First-principles data

[rev-vdW-DF2] clean TiN(100) surface, ordered monolayer of the alcohol C8H18O (R-OH → RO* + ½ H2, R = octyl), 3.74 × 10¹⁴ molecules/cm², 1 per cell: N_gauche in the tails = 0 per cell, mean molecule–substrate bond count = 1 per molecule, O–Ti adsorption bond length (O of the molecule, Ti of the surface) = 1.84 Å
[PBEsol] Se-substituted polar orthorhombic ZrO2 (Pca2_1) with Se on 1.56% of the anion sites, Zr32O63Se simulation cell under stress-free conditions, homogeneous 180° switching with the roles of the ferroelectric and spacer layers reversed (remark: the same calculation in r2SCAN+rVV10 missed its lab check; real films switch at far lower fields): forward-switching intrinsic Ec, from the steepest gradient of the energy–polarization path = 10.7 MV/cm, intrinsic coercive field for backward switching, from the steepest slope of the energy path = 7.6 MV/cm
[r²SCAN ΔSCF] α-Al2O3 in R-3c, F on O's site next to Hf on Al's site, charge -2, atom: Hf with 5 O at 2.08 to 2.46 Å, 1 F at 2.18 Å and 1 Al at 2.60 Å, part of the defect (remark: such values missed their lab check, which had only other elements; the frozen core may make Hf's shifts 10 to 20% too large): Hf 4f core-level shift with respect to Hf_Al in the +1 charge state = -4.17 eV, Hf 4f initial-state CLS vs. Hf_Al (q = +1) = -3.54 eV, final-state component of the Hf 4f CLS (vs. Hf_Al with q = +1) = -0.63 eV
[HSE06 on r²SCAN+rVV10 geometries] tetragonal (P42/nmc) Hf0.5Zr0.5O2 with Sn on 6.25% of the cation sites, clamped to the polar phase's (111) plane at -2% biaxial strain, in its own lowest orientation, one quasi-random Hf15Zr15Sn2O64 cell (remark: the same calculation in r2SCAN+rVV10 missed its lab check; the tetragonal cell is distorted, and is tetragonal only on average): total energy relative to the ferroelectric orthorhombic (Pca2_1) film = 3.1 meV per formula unit